r2SCAN+rVV10 run on hydrogen-terminated silicon (100)-(2×1) with one hydrogen atom at each end of every dimer, band of the symmetric C-H stretch of CH3 bonded to C (one mode per cell) at the reacting site after the step Si-H* + Si(nPr)Cl3 → Si-Si(nPr)Cl2* + HCl, 1.2 nm² cell (remark: the product may have lower forms) finished: average length of the stretching bonds = 1.094 angstrom, longitudinal interatomic force constant (Cartesian IFC) of the bond = 29.7 eV/Å²
r2SCAN+rVV10 run on β-Si3N4(0001) with 6.0 Si-H and 6.0 NH per nm², band of the antisymmetric Si-N stretch of NH bonded to two Si (mixed with the bend of SiH bonded to three N; bend of NH bonded to two Si; 9 modes per cell), 1.5 nm² cell finished: average length of the stretching bonds = 1.715 angstrom, longitudinal interatomic force constant (Cartesian IFC) of the bond = 20.3 eV/Å², fraction of the band's vibrational character from the assigned motion = 47 %
r2SCAN+rVV10 run on a-SiO2 (4.1 OH/nm²), band of the Si-O stretch of OH bonded to Si (mixed with the motion of the slab's own bonds; the higher in wavenumber of 2 such; one mode per cell) at the reacting site before the step O-H* + Si(nPr)Cl3 → O-Si(nPr)Cl2* + HCl, 1.5 nm² cell (remark: one small patch, and a learned potential made the glass) finished: average length of the stretching bonds = 1.620 angstrom, longitudinal interatomic force constant (Cartesian IFC) of the bond = 28.6 eV/Å², fraction of the band's vibrational character from the assigned motion = 66 %
r2SCAN+rVV10 run on Ge(100)-(2×1) surface made up of H–Ge–Ge–OH dimers with all OH groups on one side of the row, band of the antisymmetric Hf-Cl stretch of Cl bonded to Hf (one mode per cell) at the reacting site after the step O-H* + HfCl4 → O-HfCl3* + HCl, 1.3 nm² cell (remark: the product may have lower forms) finished: average length of the stretching bonds = 2.410 angstrom, longitudinal interatomic force constant (Cartesian IFC) of the bond = 9.1 eV/Å², fraction of the band's vibrational character from the assigned motion = 79 %
GGA-PBEsol run on hydroxylated α-Al2O3(0001) surface with 15.3 bridging OH groups per nm², band of the O-H stretch of hydrogen-bonded OH bonded to two Al (2 modes per cell) at the reacting site before the step O-H* + MoCl5 → O-MoCl4* + HCl, 1.4 nm² cell finished: average length of the stretching bonds = 0.989 angstrom
GGA-PBEsol run on bare (0001)-oriented Ru, band of the Mo-Cl stretch of Cl bonded to Mo and Ru (mixed with the Ru-Cl stretch of Cl bonded to Mo and Ru; one mode per cell) at the reacting site after the step MoO2Cl2 → MoOCl2* + O*, 1.0 nm² cell (remark: the product may have lower forms) finished: average length of the stretching bonds = 2.366 angstrom
GGA-PBEsol run on bare AlN(10-10), band of the antisymmetric C-H stretch of CH3 bonded to Si (the higher in wavenumber of 2 such; 2 modes per cell) at the reacting site after the step SiMe3(NMe2) → SiMe3* + NMe2*, 0.9 nm² cell (remark: the product may have lower forms) finished: average length of the stretching bonds = 1.101 angstrom
GGA-PBEsol run on hydroxylated monoclinic HfO2(-111), with 2.3 terminal OH and 2.3 bridging OH per nm², band of the antisymmetric Hf-O stretch of O bonded to three Hf (mixed with the skeletal bend at Hf bonded to seven O; antisymmetric Hf-O stretch of O bonded to two Hf; one mode per cell) at the reacting site after the step (O)2HfCl2* + H2O → (O)2HfCl(OH)* + HCl (earlier: HfCl4 binds at O-H and loses Cl as HCl, then the grafted group loses Cl as HCl to another O-H), 1.3 nm² cell (remark: the product may have lower forms) finished: average length of the stretching bonds = 1.957 angstrom